DFT results

Crystal & Space group & Case & Theory & Remark & Work function [eV] \\
\hline
WCo & R-3m & (11-20) surface, 8.0 Å film & HSE06 & - & 4.14 \\
(101̄0)-oriented Co₅Ni surface & P6̄2m, No. 189 & 7.4 Å thick layer & PBEsol & - & 4.46 \\
(111)-oriented YbTl₃ surface & Pm3̄m, No. 221 & 5.4 Å thick layer & MVS & doubtful & 3.66 \\
(001)-oriented TiGa surface & I4₁/amd, No. 141 & 9.6 Å thick layer & r²SCAN & - & 3.59 \\
(101̄0)-oriented Mg₃La₃Au₂In surface & P6̄2m, No. 189 & 13.1 Å thick layer & r2SCAN+SOC & - & 2.79 \\
(110)-oriented Mg₂ScZn surface & P4mm, No. 99 & 13.3 Å thick layer & HSE06 & - & 3.55 \\
Sr₂Pt₃Zn₆ & - & thin (101̄0)-oriented layer, ≈13-Å-thick layer, indices in the ordered crystal's lattice basis & r2SCAN-L & - & 3.27 \\
LaCuGa & P-62m & (10-10) surface, 6.1 Å film & PBEsol & - & 2.64 \\
ScPd2Sn & - & (10-10) film, about 12 Å thick (on the ordered crystal's own axes), with Pt for the outermost Pd & r²SCAN & - & 4.03 \\
(0001)-oriented MgPd₄Sn₂ surface & R3̄m, No. 166 & 7.2 Å thick layer & HSE06 & - & 4.34 \\
(101)-oriented SrRhGa surface & P4/nmm, No. 129 & 7.5 Å thick layer & PBEsol & - & 3.58 \\
(110)-oriented CaY₂Au₂CuIn₃ surface & Amm2, No. 38 & 3.6 Å thick layer & r²SCAN & - & 3.19 \\
(010)-oriented AgCu₅ surface & Cmmm, No. 65 & 5.5 Å thick layer & PBEsol & - & 4.71 \\
Ni5Si & - & (010) film, about 11 Å thick, with Pt for the outermost Ni & LDA & doubtful & 5.26 \\
MoMnGaC & P-3m1 & (11-20) surface, 7.4 Å film & r²SCAN & - & 4.07 \\
Zr₂CoGa₃ & - & thin (101̄0)-oriented layer, ≈9-Å-thick layer, indices in the ordered crystal's lattice basis & LDA & - & 3.96 \\